Simulation summary

[DFT-PBEsol] hexagonal Ni3Sn: near-Fermi-level density of states (DOS, window half-width ≈ 0.2 eV) = 0.579 states/eV per atom
[r2SCAN+D3(BJ)] In3Te4 (R-3m, rhombohedral), +1.5% uniaxial strain along [0001]: near-Fermi-level density of states (DOS, window half-width ≈ 0.2 eV) = 0.190 states/eV per atom, energy difference ΔE with respect to the unstrained lattice = 0.670 meV atom⁻¹, σ_uniaxial (tensile > 0) = 0.433 GPa
[SCAN] AgCu3 (C2/m, monoclinic), +2.4% biaxial strain in the (001) plane: near-Fermi-level density of states (DOS, window half-width ≈ 0.2 eV) = 0.297 states/eV per atom, ⟨vF⟩ = 10.32 10⁵ m/s
[DFT-PBEsol] Hf6RuRh (I4/mmm, tetragonal): near-Fermi-level density of states (DOS, window half-width ≈ 0.2 eV) = 1.010 states/eV per atom, Hill shear modulus = 60.60 GPa, E_Hill = 158.9 GPa, elastic modulus C11 = 220.3 GPa, elastic modulus C12 = 109.6 GPa, elastic modulus C13 = 105.9 GPa
[DFT-HSE06] BaLuMn2O6 (P4/mmm, tetragonal): near-Fermi-level density of states (DOS, window half-width ≈ 0.2 eV) = 0.084 states/eV per atom, spin polarization near EF = 100 %, highest spin moment of any atom = 3.022 μ_B
[PBEsol+U+SOC] Pu2O2Te (P-3m1, trigonal) (remark: doubtful): near-Fermi-level density of states (DOS, window half-width ≈ 0.2 eV) = 0.061 states/eV per atom
[DFT-HSE06] Sr2Ca3Pt2 (C2/m): near-Fermi-level density of states (DOS, window half-width ≈ 0.2 eV) = 0.319 states/eV per atom, Hill shear modulus = 14.27 GPa, E_Hill = 36.46 GPa, Hill-averaged Poisson ratio = 0.277, longitudinal wave speed cL in a polycrystal = 3.025 km/s, polycrystalline transverse sound velocity = 1.680 km/s
[DFT-r2SCAN] Hg7Al (Fm-3m): near-Fermi-level density of states (DOS, window half-width ≈ 0.2 eV) = 0.253 states/eV per atom
[LDA (VWN)] 1T-titanium disulfide (P-3m1, trigonal): near-Fermi-level density of states (DOS, window half-width ≈ 0.2 eV) = 0.192 states/eV per atom, ⟨vF⟩ = 2.789 10⁵ m/s
[DFT-PBEsol] Nb2Pd3Ag (P4mm), on the lattice of Hf2Pd3Ag: near-Fermi-level density of states (DOS, window half-width ≈ 0.2 eV) = 0.750 states/eV per atom, elastic modulus C11 = 152.6 GPa, elastic modulus C12 = 185.2 GPa, elastic modulus C13 = 108.0 GPa, elastic modulus C33 = 238.3 GPa, elastic modulus C44 = 64.84 GPa
[DFT-HSE06] Ag3Zn (Pm-3m), on the lattice of Ag3Hg: near-Fermi-level density of states (DOS, window half-width ≈ 0.2 eV) = 0.237 states/eV per atom, ⟨vF⟩ = 14.79 10⁵ m/s
[DFT-r2SCAN] Nb2NiPt (P2/m, monoclinic), +1.5% biaxial strain in the (001) plane: near-Fermi-level density of states (DOS, window half-width ≈ 0.2 eV) = 0.950 states/eV per atom, energy difference ΔE with respect to the unstrained lattice = 7.409 meV atom⁻¹, average in-plane normal stress (+ tensile, − compressive) = 5.241 GPa